Computed values

According to r²SCAN on HSE06 geometries, interstitial O next to interstitial O in alpha-Al2O3 (space group R-3c) (charge -1, spin 1/2, about C1 symmetry, nucleus: O with 3 Al at 1.82 to 1.92 Å and 1 O at 1.90 Å, part of the defect, 1.9 Å from the atom with the most spin) (remark: this charge is never the stable one) has a ¹⁷O nuclear quadrupole coupling e²Qq/h of -5.29 MHz and a spin-up minus spin-down electron count in the atom's Voronoi cell of 0.428 electrons. According to r²SCAN on HSE06 geometries, the B_{Si}-C_{O} associate in α-quartz silicon dioxide (charge 0, spin 1/2, about C1 symmetry, nucleus: O with 2 Si at 1.61 to 1.62 Å, 2.79 Å from the atom with the most spin) has a ¹⁷O nuclear quadrupole coupling e²Qq/h of -4.47 MHz and a spin-up minus spin-down electron count in the atom's Voronoi cell of 0.017 electrons. According to r²SCAN on HSE06 geometries, the Si_{Hf}-O_{i} associate in baddeleyite-type hafnium dioxide (charge +1, spin 1/2, about C1 symmetry, nucleus: O with 3 Hf at 2.04 to 2.10 Å, 2.51 Å from the atom with the most spin) has a ¹⁷O nuclear quadrupole coupling e²Qq/h of 2.30 MHz and a spin-up minus spin-down electron count in the atom's Voronoi cell of 0.029 electrons. At the r²SCAN on HSE06 geometries level, C on O's site next to F on O's site in β-Ga2O3 (space group C2/m) (charge 0, spin 1/2, on the O site with 3 Ga at a mean 1.91 Å and the O site with 3 Ga at a mean 1.87 Å, about C1 symmetry, nucleus: O with 3 Ga at 1.80 to 1.98 Å, 2.89 Å from the atom with the most spin) (remark: this charge is never the stable one) shows a ¹⁷O nuclear quadrupole coupling e²Qq/h of 6.62 MHz and a spin-up minus spin-down electron count in the atom's Voronoi cell of 0.039 electrons. At the r²SCAN on HSE06 geometries level, Cu_{Hf} in ordered Hf0.5Zr0.5O2 (space group Pc) (polar orthorhombic phase, Hf and Zr in alternate (001) planes, charge +1, spin 2, about C1 symmetry, nucleus: O with 1 Cu at 1.94 Å and 2 Zr at 2.04 to 2.16 Å, 1.94 Å from the atom with the most spin) (remark: this charge is never the stable one; a lower, rearranged state exists) shows a ¹⁷O nuclear quadrupole coupling e²Qq/h of -5.44 MHz and a spin-up minus spin-down electron count in the atom's Voronoi cell of 0.239 electrons. At the r²SCAN on HSE06 geometries level, Ti_{Zr} in m-zirconium oxide (charge -2, spin 1, about C1 symmetry, nucleus: O with 3 Zr at 2.12 to 2.18 Å and 1 Ti at 2.35 Å, 2.35 Å from the atom with the most spin) shows a ¹⁷O nuclear quadrupole coupling e²Qq/h of 0.57 MHz and a spin-up minus spin-down electron count in the atom's Voronoi cell of 0.031 electrons. According to r²SCAN on HSE06 geometries, C_{O} in rocksalt magnesia (charge +2, spin 1, about C2v symmetry, nucleus: O with 6 Mg at 1.92 to 2.16 Å, 3.11 Å from the atom with the most spin, mean of 2 alike) (remark: this charge is never the stable one) has a ¹⁷O nuclear quadrupole coupling e²Qq/h of -0.58 MHz and a spin-up minus spin-down electron count in the atom's Voronoi cell of 0.022 electrons. At the r²SCAN on HSE06 geometries level, Fe on Ti's site in rutile TiO2 (space group P42/mnm) (charge 0, spin 2, about D2h symmetry, nucleus: O with 3 Ti at 1.95 to 1.96 Å, 4.54 Å from the atom with the most spin, mean of 2 alike) shows a ¹⁷O nuclear quadrupole coupling e²Qq/h of 1.24 MHz and a spin-up minus spin-down electron count in the atom's Voronoi cell of 0.004 electrons. At the DD-PBE0 on HSE06 geometries level, F_{O} in hafnon (hafnium orthosilicate) (charge 0, spin 1/2, about Cs symmetry, nucleus: O with 1 Si at 1.61 Å and 2 Hf at 2.17 Å, 1.61 Å from the atom with the most spin) (remark: this charge is never the stable one; the sign means little, as η is near 1) shows a ¹⁷O nuclear quadrupole coupling e²Qq/h of 2.71 MHz. According to r²SCAN on HSE06 geometries, the Ga_{Zn}-O_{i} associate in indium gallium zinc oxide (InGaZnO4) (space group P2/m) (Ga and Zn ordered in rows, charge 0, spin 1/2, about C1 symmetry, nucleus: O with 2 Ga at 1.82 to 1.88 Å and 1 Zn at 2.05 Å, 2.42 Å from the atom with the most spin) (remark: this charge is never the stable one) has a ¹⁷O nuclear quadrupole coupling e²Qq/h of 4.03 MHz and a spin-up minus spin-down electron count in the atom's Voronoi cell of 0.037 electrons. According to r²SCAN on HSE06 geometries, Cu_{Ti} in tetragonal strontium titanium oxide (charge -1, spin 1, about C1 symmetry, nucleus: O with 1 Ti at 1.88 Å, 1 Cu at 1.99 Å and 3 Sr at 2.65 to 2.73 Å, 1.99 Å from the atom with the most spin, mean of 3 alike) (remark: some of the distortion may be the host's own) has a ¹⁷O nuclear quadrupole coupling e²Qq/h of -3.46 MHz and a spin-up minus spin-down electron count in the atom's Voronoi cell of 0.121 electrons. At the r²SCAN on HSE06 geometries level, N on O's site in rutile SnO2 (space group P42/mnm) (charge +3, spin 1, about C1 symmetry, nucleus: O with 1 N at 1.27 Å and 2 Sn at 2.30 to 2.31 Å, 1.27 Å from the atom with the most spin) (remark: this charge is never the stable one) shows a ¹⁷O nuclear quadrupole coupling e²Qq/h of -8.57 MHz and a spin-up minus spin-down electron count in the atom's Voronoi cell of 0.435 electrons. At the r²SCAN on HSE06 geometries level, V_{Zn} in wurtzite zinc(II) oxide (charge -1, spin 1/2, about Cs symmetry, nucleus: O with 3 Zn at 2.00 to 2.01 Å, with the most spin) shows a ¹⁷O nuclear quadrupole coupling e²Qq/h of -5.74 MHz and a spin-up minus spin-down electron count in the atom's Voronoi cell of 0.519 electrons.